Calculated properties

RPBE//rev-vdW-DF2 run on the reaction B2* → 2 B* on Si-terminated NiSi2(111) finished: energy barrier for the surface reaction from the adsorbed initial state = 1.53 eV
RPBE//rev-vdW-DF2 run on the reaction CH* → C* + H* on Si-terminated tetragonal MoSi2(112) (remark: the surface itself rearranges) finished: energy barrier for the surface reaction from the adsorbed initial state = 1.91 eV
rev-vdW-DF2 run on the reaction CHCC* → CH* + C2* on Mo(110) (remark: this method missed its lab check) finished: energy barrier for the surface reaction from the adsorbed initial state = 0.48 eV
optB88-vdW//rev-vdW-DF2 run on dissociation of adsorbed CH2CHCCH into adsorbed CHCHCCH and H on Rh(211) (remark: the same calculation in rev-vdW-DF2 missed its lab check) finished: energy barrier for the surface reaction from the adsorbed initial state = 0.59 eV, apparent activation barrier, referenced to the gas-phase reactant = -3.10 eV
RPBE//rev-vdW-DF2 run on decomposition of adsorbed Ir(PF3)2 to adsorbed Ir(PF3) and adsorbed PF3 on the Ir(111) surface (remark: the saddle has no imaginary mode on a rigid slab) finished: energy barrier for the surface reaction from the adsorbed initial state = 0.65 eV
optB88-vdW//rev-vdW-DF2 run on RhH(PF3)2* → RhH(PF3)* + PF3* on Si-terminated RhSi(011) (MnP-type, b < a < c) (remark: the same calculation in rev-vdW-DF2 missed its lab check) finished: energy barrier for the surface reaction from the adsorbed initial state = 1.25 eV
RPBE//rev-vdW-DF2 run on dissociation of adsorbed CHICO into adsorbed CICO and H on Ru(0001) (remark: probably too high; only an estimate, as no saddle converged; further bonds break past the saddle; the top lies below the separated reactants or products) finished: energy barrier for the surface reaction from the adsorbed initial state = 0.76 eV, apparent activation barrier, referenced to the gas-phase reactant = -1.06 eV
RPBE//rev-vdW-DF2 run on the reaction SiH2OC(CH3)(CHC(CH3)(O))* → acac* + SiH2* on Ni/Si-terminated NiSi(111), acac: acetylacetonate (remark: a lower path, on which other bonds change too, may exist) finished: energy barrier for the surface reaction from the adsorbed initial state = 0.71 eV